WHfB<sub>2</sub> (space group Amm2, no. 38) was studied in DFT-r2SCAN, where its ε<sub>1</sub> at 633 nm equals 0.70 and its Im(ε) at 633 nm equals 24. Sn<sub>2</sub>ZnAgCa (space group I-4m2, no. 119) was studied in DFT-r2SCAN, where its ε<sub>1</sub> at 633 nm equals 3.2 and its Im(ε) at 633 nm equals 17. Within DFT-r2SCAN, SnNb<sub>4</sub>C<sub>2</sub>As (space group P-6m2, no. 187) is found to have an ε<sub>1</sub> at 633 nm of 0.06 and an Im(ε) at 633 nm of 21. SnCa<sub>2</sub>SbO<sub>6</sub> (space group P2<sub>1</sub>/m, no. 11) was studied in DFT-r2SCAN, where its ε<sub>1</sub> at 633 nm equals 2.6 and its Im(ε) at 633 nm equals 5.7.